formula & space group & case & theory & remark & static permittivity & experiment \\
\hline
Sr$_6$As$_3$I$_2$Cl & No. 12 & - & DFT-PBEsol & - & 16 & - \\
KAuH$_2$ & No. 71 & - & DFT-PBEsol & doubtful & 12 & - \\
AlYO3 & R-3 & - & DFT-PBEsol & - & 15 & AlYO3 (orthorhombic, Pnma): static permittivity 16 (at 1 MHz) \\
SrNiF$_6$ & No. 166 & -3% equibiaxial strain in (11$\bar{2}$0) & DFT (r2SCAN) & - & 9 & - \\
IrBiS & No. 29 & - & DFT-PBEsol & doubtful & 30 & - \\
thallium bismuth disulfide & No. 166 & under 0.5 GPa & DFT (r2SCAN) & doubtful & 95 & - \\
InAlWO6 & P-31c & +3% biaxial strain in the (0001) plane & r2SCAN+D3(BJ)-ATM & - & 26 & - \\
Ca2V2O7 & C2/m & - & DFT-PBEsol & - & 10 & - \\
cubic zinc dioxide & - & -0.5% equibiaxial strain in (110) & DFT-PBEsol & - & 10 & - \\
sphalerite-type cadmium(II) telluride & - & +1.5% uniaxial strain parallel to [110] & DFT-PBEsol & doubtful & 12 & unstrained CdTe (F-43m): static permittivity 10.3 (298 K) \\
ordered Sn$_{0.5}$Ge$_{0.5}$S$_2$ & No. 82 & - & DFT-PBEsol & - & 10 & - \\
dialuminum triselenide & No. 109 & - & DFT-PBEsol & - & 8 & - \\
MgCdZnO3 & P-3m1 & -1% uniaxial strain along [0001] & DFT-PBEsol & doubtful & 19 & - \\
Ba2ZrTiO6 & Fm-3m & - & DFT-PBEsol & - & 116 & - \\
BaMg2O3 & Immm & - & DFT-PBEsol & - & 17 & - \\
Mg$_2$Zn$_4$Se$_4$STe & No. 1 & - & DFT (r2SCAN) & - & 9 & - \\
beta-gallium sesquioxide & No. 12 & (001) plane strained biaxially by +2%, remaining dimensions unchanged & DFT (r2SCAN) & - & 12 & unstrained Ga2O3 (β, monoclinic, C2/m): static permittivity 10 \\
NaAuBaTeSe & No. 3 & -1.6% uniaxial strain parallel to [010] & DFT-PBEsol & - & 12 & - \\
ilmenite-type cadmium metastannate & - & -1.2% equibiaxial strain in (10$\bar{1}$0) & DFT (r2SCAN) & - & 11 & - \\
calcium wolframate & No. 88 & - & DFT (r2SCAN) & - & 10 & static permittivity 10 (ceramic, microwave frequency, sintered 1150 C) \\
ordered Sr$_{0.5}$Ca$_{0.5}$S$_{0.5}$Se$_{0.5}$ & No. 160 & - & r2SCAN+D3(BJ)-ATM & - & 11 & - \\
ordered Ca$_{0.25}$Sr$_{0.75}$S & No. 123 & - & DFT-PBEsol & - & 12 & - \\
Sc$_3$Se$_2$SF$_3$ & No. 155 & - & DFT (r2SCAN) & - & 48 & - \\
Zr$_5$Sn$_3$O$_{16}$ & No. 1 & - & DFT-PBEsol & - & 22 & - \\
ordered K$_{0.75}$Rb$_{0.25}$F & No. 65 & - & DFT-PBEsol & - & 7 & - \\
Na$_3$LaAc$_2$Te$_6$ & No. 12 & - & DFT-PBEsol & - & 15 & - \\
MgGePAs & I212121 & - & DFT-PBEsol & doubtful & 13 & - \\
CuMg2AlS4 & I-4 & - & DFT-PBEsol & - & 8 & - \\
LiSn$_2$I$_5$ & No. 5 & -1% uniaxial strain parallel to [100] & DFT-PBEsol & - & 29 & - \\
CsRb$_2$ReO$_4$ & No. 82 & +0.8% equibiaxial strain in (001) & DFT (r2SCAN) & - & 8 & - \\
Ca$_4$AsSe$_2$Cl & No. 139 & - & DFT-PBEsol & doubtful & 13 & - \\
Fr2PdH6 & Fm-3m & at 1 GPa & DFT (r2SCAN) & - & 5 & - \\